Formula; Symmetry; System; Functional; Result
PtAuO2; P2/m; -; r2SCAN+rVV10; density of states within about 0.2 eV of the Fermi level 0.349 states/eV per atom
BaMg2LaCo; P4/mmm; -; r2SCAN; density of states within about 0.2 eV of the Fermi level 0.642 states/eV per atom
Cu2VSeO3; Cm; -; OFR2; "density of states within about 0.2 eV of the Fermi level 0.293 states/eV per atom; spin polarisation near the Fermi level -47.04 %; largest spin moment on one atom 0.271 μB"
BaZnPb2; I4/mmm; [110] axis strained uniaxially by +1.5%; PBEsol; "density of states within about 0.2 eV of the Fermi level 0.478 states/eV per atom; energy relative to the unstrained cell 0.827 meV/atom; uniaxial stress, positive in tension 0.645 GPa"
YPt2Ge2; P4/nmm; -; r2SCAN; density of states within about 0.2 eV of the Fermi level 0.491 states/eV per atom
Nb4CdGaC2; P-6m2; on the lattice of Nb4InGaC2; PBEsol; density of states within about 0.2 eV of the Fermi level 0.384 states/eV per atom
SrAgSn; P-6m2; -; PBEsol; density of states within about 0.2 eV of the Fermi level 0.271 states/eV per atom
alpha-TiAu; -; -; HSE12; "density of states within about 0.2 eV of the Fermi level 0.343 states/eV per atom; mean Fermi velocity 6.628 10⁵ m/s"
RuRhPtAl; F-43m; keeping the RuCoPtAl lattice; r2SCAN; "density of states within about 0.2 eV of the Fermi level 1.339 states/eV per atom; mean Fermi velocity 2.297 10⁵ m/s"
nickel carbide (Ni3C); P6322; -; r2SCAN; density of states within about 0.2 eV of the Fermi level 0.616 states/eV per atom
Ti2SiN; R-3m; keeping the Ti2GeN lattice; r2SCAN; "density of states within about 0.2 eV of the Fermi level 0.698 states/eV per atom; mean Fermi velocity 3.956 10⁵ m/s"
Ta5Co4Mo; P4/mmm; -; r2SCAN; density of states within about 0.2 eV of the Fermi level 1.042 states/eV per atom
Cr2CoGe; P4/mmm; -; rVV10; "density of states within about 0.2 eV of the Fermi level 1.006 states/eV per atom; mean Fermi velocity 2.024 10⁵ m/s"
Hf2NbSb; Ama2; -; HSE06; density of states within about 0.2 eV of the Fermi level 0.798 states/eV per atom
Pt3Ni4Cu; I4/mmm; 10 GPa; HSE06; "density of states within about 0.2 eV of the Fermi level 0.393 states/eV per atom; spin polarisation near the Fermi level -40.82 %; largest spin moment on one atom 0.938 μB"
Cu4STe3; P4mm; on the lattice of Fe4STe3; TPSS; density of states within about 0.2 eV of the Fermi level 0.551 states/eV per atom
NiCo6Ge; P-6m2; -; PBEsol+SOC; "density of states within about 0.2 eV of the Fermi level 1.185 states/eV per atom; largest spin moment on one atom 1.438 μB; largest orbital moment on one atom, in size 0.072 μB"
Pt2CoAl4; P4/mmm; -; r2SCAN+rVV10; "density of states within about 0.2 eV of the Fermi level 0.263 states/eV per atom; spin polarisation near the Fermi level 15.74 %; largest spin moment on one atom 1.466 μB"
Nb2AgTe4; P3m1; -; LAK; density of states within about 0.2 eV of the Fermi level 0.583 states/eV per atom
Mn5In2Al; I4/mmm; -; PBEsol; "density of states within about 0.2 eV of the Fermi level 0.809 states/eV per atom; spin polarisation near the Fermi level -4.99 %; shear modulus (Hill average) 68.54 GPa; Young's modulus (Hill average) 177.1 GPa; elastic constant C11 219.4 GPa; elastic constant C12 112.2 GPa"
rock salt yttrium antimonide; -; -; MS2; density of states within about 0.2 eV of the Fermi level 0.136 states/eV per atom
LaAgAuGa2; P4/nmm; -; optPBE-vdW; density of states within about 0.2 eV of the Fermi level 0.628 states/eV per atom
SnGePb4; Cm; -; MS1; density of states within about 0.2 eV of the Fermi level 0.216 states/eV per atom
Ti2RuNi2Pt5; P4/mmm; on the lattice of Ti2RuNi2Al5; PBEsol; density of states within about 0.2 eV of the Fermi level 1.381 states/eV per atom